- gas-phase dissociative ionization e⁻ + Co(CO)2(NO)(NCMe) → Co(CO)(NO)(NCMe) + CO⁺ + 2 e⁻, NCMe: acetonitrile: B2GP-PLYP-D3(BJ)//ωB97X-D3(BJ) (remark: not checked against measurements) thermodynamic threshold (T = 0 K) 15.34 eV
- GeCl + O⁻ channel of DEA to gaseous GeOCl: r2SCAN-D4//ωB97X-D3(BJ) (remark: not checked against measurements) thermodynamic threshold (T = 0 K) 2.80 eV
- gas-phase dissociative ionization e⁻ + GeH3(NHtBu) → GeH3⁺ + NHtBu + 2 e⁻: ωB97M-V//ωB97X-D3(BJ) (remark: not checked against measurements) thermodynamic threshold (T = 0 K) 11.18 eV
- the gas-phase dissociative electron attachment e⁻ + IrMeF2 → IrMeF + F⁻: PBE0-D3(BJ)//ωB97X-D3(BJ) (remark: not checked against measurements; a ground state's spin is unsure) thermodynamic threshold (T = 0 K) 1.30 eV
- gas-phase dissociative ionization e⁻ + GaMe2(NH3) → GaMe(NH3) + CH3⁺ + 2 e⁻: PBE0-D3(BJ)//ωB97X-D3(BJ) (remark: not checked against measurements) thermodynamic threshold (T = 0 K) 11.67 eV
- the gas-phase dissociative ionization e⁻ + ZrOBr2 → ZrOBr + Br⁺ + 2 e⁻: B2GP-PLYP-D3(BJ)//ωB97X-D3(BJ) (remark: not checked against measurements) thermodynamic threshold (T = 0 K) 16.14 eV
- SOI₂⁺ (rearranged) + O + 2e⁻ channel in the electron ionization of gas-phase SO₂I₂: r2SCAN-D4//ωB97X-D3(BJ) (remark: not checked against measurements) thermodynamic threshold (T = 0 K) 13.21 eV
- the gas-phase dissociative ionization e⁻ + BMe2(OSiMe3) → BMe2 + OSiMe3⁺ (rearranged) + 2 e⁻: B2GP-PLYP-D3(BJ)//ωB97X-D3(BJ) (remark: not checked against measurements) thermodynamic threshold (T = 0 K) 12.34 eV
- the gas-phase dissociative ionization e⁻ + GaClI → GaCl + I⁺ + 2 e⁻: B2GP-PLYP-D3(BJ)//ωB97X-D3(BJ) (remark: not checked against measurements) thermodynamic threshold (T = 0 K) 11.21 eV
- Ta(NH₂) + O⁻ channel of DEA to gaseous TaO(NH₂): r2SCAN-D4//ωB97X-D3(BJ) (remark: not checked against measurements) thermodynamic threshold (T = 0 K) 6.66 eV
- process e⁻ + Mo(CO)₂(PH₃) → Mo(CO)₂⁻ + PH₃ (DEA, gas phase): r2SCAN-D4//ωB97X-D3(BJ) (remark: not checked against measurements) thermodynamic threshold (T = 0 K) 0.54 eV
- reaction Rh(NH₂)(g) + e⁻ → Rh⁺(g) + NH₂(g) + 2e⁻: B2GP-PLYP-D3(BJ)//ωB97X-D3(BJ) (remark: not checked against measurements; an atom's spin-orbit lowering may be too small) thermodynamic threshold (T = 0 K) 9.89 eV